Formula & Case & Theory & Remark & Segregation energy relative to a substitutional site in bulk NiSi (negative = favorable segregation) [eV] \\
\hline
W substituting for Ni at the (011) twin boundary in MnP-type NiSi & substituting on the most compressed Ni site, one solute atom per 0.66 nm² & r2SCAN & not checked against measurements & 0.29 \\